Simulation summary

With PBE, we obtain for ordered Hf0.25Zr0.75O2 in #121 (remark: doubtful: it includes the strain energy of another functional's geometry) an energy of formation of -3.4 eV/atom. With revPBE+D3(BJ), we obtain for Li2PbMgP2O8 in #147 (remark: doubtful: it includes the strain energy of another functional's geometry) an energy of formation of -2.3 eV/atom. With TPSS, we obtain for Be12Ti in #139 (remark: doubtful: it includes the strain energy of another functional's geometry) an energy of formation of -0.1 eV/atom. With MACE-MPA-0 (machine-learned potential), we obtain for FeCoPt2 in #160 an energy of formation of -0.1 eV/atom. With PET-MAD-S 1.6 (machine-learned potential), we obtain for SnPbSSe in #160 an energy of formation of -0.6 eV/atom. With MACE-MPA-0 (machine-learned potential), we obtain for Cr2VAs2I2 in #12 an energy of formation of -0.1 eV/atom. Calculations on AgPbF6 in #2 with PBE yield an energy of formation of -1.6 eV/atom. With revTPSS, we obtain for TaWO4 in #65 (remark: doubtful: it includes the strain energy of another functional's geometry) an energy of formation of -2.1 eV/atom. With r²SCAN, we obtain for SbAl5PAs5 in #8 an energy of formation of -0.4 eV/atom. With BLYP, we obtain for Pb3HfSn2O9 in #65 an energy of formation of -1.8 eV/atom. With PBE, we obtain for InAlO3 in #12 an energy of formation of -2.2 eV/atom. With PBE, we obtain for BiSbSeTe2 in #160 (remark: doubtful: it includes the strain energy of another functional's geometry) an energy of formation of -0.2 eV/atom. With PET-OMat-S (machine-learned potential), we obtain for TiNiSi4 in #22 an energy of formation of -0.2 eV/atom. Calculations on Zn3SeTe2 in P3m1 with PBEsol yield an energy of formation of -0.5 eV/atom. With SCAN, we obtain for ordered Ga0.25Al0.75N in #9 (remark: doubtful: it includes the strain energy of another functional's geometry) an energy of formation of -1.4 eV/atom. Calculations on ordered AlP0.25As0.75 in #160 with r²SCAN yield an energy of formation of -0.7 eV/atom. With PET-OMat-S (machine-learned potential), we obtain for Ti5NiSnGe in #38 an energy of formation of -0.3 eV/atom. Calculations on V2NbC3 in #164 with PBE yield an energy of formation of -0.5 eV/atom. Calculations on RuBiCl in #156 with rev-vdW-DF2 yield an energy of formation of 0.1 eV/atom. Calculations on Mo6PtAl in #200 with r²SCAN+rVV10 (remark: doubtful: it includes the strain energy of another functional's geometry) yield an energy of formation of -0.2 eV/atom. With LDA, we obtain for ordered Mg0.25Zn0.75S in #160 an energy of formation of -1.1 eV/atom. With PW91, we obtain for Sc3InN4 in C2/m (C2/m order with 46% unlike pairs) (remark: doubtful: it includes the strain energy of another functional's geometry) an energy of formation of -1.6 eV/atom. Calculations on NbWSSe3 in #156 with PBE+D3(BJ) yield an energy of formation of -0.8 eV/atom. Calculations on Ag2TiWS6 in #146 with PBE yield an energy of formation of -0.4 eV/atom.